DFT results

Task: estimate the r2SCAN result for BaMgZnGa2 [I-4m2] (+1% uniaxial strain along [110]).
Answer: DOS near E_F (about ±0.2 eV) 0.417 states/eV per atom, strain energy 0.539 meV/atom and tension-positive uniaxial stress 0.688 GPa

Q: What does r2SCAN+rVV10 give for 3R-TaS2 (+1% biaxial strain in the (0001) plane)?
A: The DOS near E_F (about ±0.2 eV) is 0.774 states/eV per atom, the avg. Fermi velocity v_F is 2.594 10⁵ m/s, the strain energy is 3.203 meV/atom and the direction-averaged in-plane stress σ_ip (positive for tension) is 2.710 GPa.

Task: estimate the r2SCAN result for tetragonal Mg2YPd3 [P4/mmm].
Answer: DOS near E_F (about ±0.2 eV) 0.447 states/eV per atom, isotropically averaged Drude plasma energy 6.193 eV, basal-plane Drude plasma energy ħω_p 5.990 eV, ħω_p,c 6.579 eV, ρ × λ (directional average) 10.35 10⁻¹⁶ Ω m² and in-plane ρ_0 × λ (⊥ c) 11.28 10⁻¹⁶ Ω m²

Q: What does MN15-L give for tetragonal Y3Rh2In [P4/mmm]?
A: The DOS near E_F (about ±0.2 eV) is 0.516 states/eV per atom.

Q: What does TM give for orthorhombic Hf2CoN [Cmcm]?
A: The DOS near E_F (about ±0.2 eV) is 0.648 states/eV per atom.

Q: What does r2SCAN give for HfNiC [P-62m] (remark: doubtful: the average over energy may be far from the value at the Fermi level itself, and can even change the other way)?
A: The DOS near E_F (about ±0.2 eV) is 0.243 states/eV per atom.

Task: estimate the r2SCAN result for tetragonal Y4LiZn [P4/mmm].
Answer: DOS near E_F (about ±0.2 eV) 1.209 states/eV per atom

Task: estimate the LDA result for tetragonal CrMn2Pt [P4/mmm] (remark: doubtful).
Answer: DOS near E_F (about ±0.2 eV) 0.934 states/eV per atom, avg. Fermi velocity v_F 3.420 10⁵ m/s, spin polarisation near the Fermi level -21.62 % and largest atomic spin magnetic moment 1.409 Bohr magnetons

Task: estimate the LDA result for tetragonal Sn2CGe [P-4m2].
Answer: DOS near E_F (about ±0.2 eV) 0.030 states/eV per atom

Q: What does mBEEF give for cubic NbTiMn4 [F-43m] (on the lattice of HfTiMn4) (remark: doubtful)?
A: The DOS near E_F (about ±0.2 eV) is 0.582 states/eV per atom, the spin polarisation near the Fermi level is 26.70 % and the largest atomic spin magnetic moment is 1.898 Bohr magnetons.

Task: estimate the r2SCAN result for cubic TiV2Ru [F-43m] (at 6 GPa).
Answer: DOS near E_F (about ±0.2 eV) 1.096 states/eV per atom and avg. Fermi velocity v_F 3.914 10⁵ m/s

Task: estimate the SOGGA result for orthorhombic Ta3Ru4Al [Cmmm].
Answer: DOS near E_F (about ±0.2 eV) 0.764 states/eV per atom

Q: What does TASK give for kesterite-type Cu2NiSnS4?
A: The DOS near E_F (about ±0.2 eV) is 0.454 states/eV per atom, the spin polarisation near the Fermi level is -80.79 % and the largest atomic spin magnetic moment is 1.170 Bohr magnetons.

Task: estimate the PBEsol result for cubic Ra2LaMoO6 [Fm-3m] (-1% biaxial strain in the (001) plane).
Answer: DOS near E_F (about ±0.2 eV) 0.367 states/eV per atom, strain energy 3.047 meV/atom and direction-averaged in-plane stress σ_ip (positive for tension) -3.113 GPa

Task: estimate the r2SCAN result for trigonal GeSiC [P3m1].
Answer: DOS near E_F (about ±0.2 eV) 0.173 states/eV per atom

Task: estimate the r2SCAN+rVV10 result for orthorhombic Sc2Cu2Zn [Immm].
Answer: DOS near E_F (about ±0.2 eV) 0.752 states/eV per atom